DFT results

ordered Al0.8Ga0.2P0.6As0.4 (Cm, #8) by DFT (PBEsol) -> ⟨d⟩ from the Al site to its 4 NNs 2.398 Å